Simulation summary

Calculations on ordered Cs1.5K0.5LiLaCl6 in P-4m2, tetragonal with optB88-vdW (remark: doubtful: it includes the strain energy of another functional's geometry) yield an excess enthalpy over a mechanical mixture of Fm-3m Cs2LiLaCl6 and Fm-3m K2LiLaCl6 of 0.637 meV atom⁻¹.